compound & space group & case & method & remark & substitution energy E_sub [eV] \\
\hline
Li2CaHfF8 (lithium calcium hafnium fluoride) & #82 & zinc at the lithium position (Zn_Li) (site 2 of 2), substitution level 1/4 & LDA & doubtful: it includes the strain energy of another functional's geometry & 5.49 \\
LiInSe2 (lithium indium diselenide) & #141 & tellurium at the selenium position (Te_Se), substitution level 1/16 & PET-MAD-S 1.6 (machine-learned potential) & - & 0.77 \\
Zr3O (zirconium oxide) & #182 & bismuth at the zirconium position (Bi_Zr), substitution level 1/18 & r2SCAN-L & doubtful: it includes the strain energy of another functional's geometry & 1.04 \\
Ta2Pt2Se5Te3 & P3m1 & Br substituting for Se (site 5 of 5), 1 in 20 & SevenNet-l3i5 (machine-learned potential) & doubtful: it includes the strain energy of another functional's geometry & 0.25 \\
TiNb2Mo5 & I4/mmm & V substituting for Ti, 1 in 4 & BEEF-vdW & doubtful: it includes the strain energy of another functional's geometry & 0.09 \\
ordered In0.5Ga0.375Al0.125Se & #111 & zinc at the indium position (Zn_In), substitution level 1/8 & r2SCAN+rVV10 & - & 0.99 \\
Ca3ZnAl3Ge2 (calcium zinc aluminum germanide) & #157 & arsenic at the germanium position (As_Ge), substitution level 1/6 & MACE-MPA-0 (machine-learned potential) & - & -0.71 \\
Heusler TiCo2Al & #225 & vanadium at the cobalt position, substitution level 1/16 & MACE-MPA-0 (machine-learned potential) & - & 1.51 \\
Cd3PCl3 & #6 & zinc at the cadmium position (Zn_Cd) (site 2 of 3), substitution level 1/12 & PBEsol & - & -0.17 \\
TaCuAl6 & P4/mmm & Zn substituting for Cu, 1 in 4 & MACE-MPA-0 (machine-learned potential) & - & 0.54 \\
tetradymite-type Bi2Te2Se & R-3m & Cd substituting for Bi, 1 in 14 & PET-OMat-S+D3(BJ) (machine-learned potential) & - & 0.16 \\
ScZr5N6 & C2/m & C substituting for N (site 1 of 2), 1 in 18 & r²SCAN & - & 1.54 \\
SnGe5SSe5 & #6 & phosphorus at the selenium position (P_Se) (site 5 of 5), substitution level 1/10 & PBEsol & - & 0.72 \\
tetragonal silver indium selenide & - & silicon at the silver position (Si_Ag), substitution level 1/10 & HSE06 & doubtful: it includes the strain energy of another functional's geometry & 3.06 \\
SnSb2Te4 & #166 & ruthenium at the antimony position (Ru_Sb), substitution level 1/8 & r2SCAN+rVV10 & - & 0.66 \\
Zn2SnSiP4 & I-4 & Pb substituting for Si, 1 in 5 & r2SCAN-L & doubtful: it includes the strain energy of another functional's geometry & 1.36 \\
Zr8In2C3N3 & #164 & lead at the zirconium position (Pb_Zr) (next to 6 C), substitution level 1/24 & MACE-MPA-0 (machine-learned potential) & - & 5.83 \\
PbSn3Se4 & Cmmm & S substituting for Se (next to 1 Pb and 5 Sn), 1 in 16 & r2SCAN+rVV10 & doubtful: it includes the strain energy of another functional's geometry & -0.02 \\
intermetallic TiAl7 & #12 & tantalum at the titanium position (Ta_Ti), substitution level 1/9 & MACE-MPA-0 (machine-learned potential) & - & 0.19 \\
CrNbCN & #123 & hydrogen at the nitrogen position (H_N), substitution level 1/8 & BEEF-vdW & doubtful: it includes the strain energy of another functional's geometry & 1.09 \\
SrYF5 (strontium yttrium fluoride) & #15 & cadmium at the yttrium position (Cd_Y), substitution level 1/4 & HSE06 & - & 11.37 \\
Zr2FePtSb2 & I-42d & Ru substituting for Fe, 1 in 4 & BLYP & doubtful: it includes the strain energy of another functional's geometry & -0.76 \\
MgPd2Cu & C2/m & Zn substituting for Cu, 1 in 8 & HSE06 & doubtful: it relaxed to a cell whose proportions differ from the given one's by over 8% & -0.81 \\
intermetallic VRuRhZn & #216 & molybdenum at the vanadium position (Mo_V), substitution level 1/8 & optB86b-vdW & doubtful: it includes the strain energy of another functional's geometry & 1.15 \\